indium phosphide, point defect $\mathrm{B_{P}}$, neutral, 2 unpaired electrons by r2SCAN + T-matrix (remark: not checked against measurements; leaves out scattering by the defect's spin or reorientation; rough, as its electronic state depends on the k-points; sensitive to a small gap between the defect's levels) => lowest resonant phonon-scattering frequency, sharp or broad, from the scattering phase shifts 1.0 THz